Compound  Theory  Closest C(ads)–Al(surf) contact [Å]  Closest C(ads)–Cu(surf) contact [Å]  C-H bond length of the adsorbed species [Å]  Longest C–C bond in the adsorbed species [Å]
CH2CHCH on the (101) face of Al/Cu-terminated θ-CuAl2  rev-vdW-DF2  1.97  2.16  1.10  1.47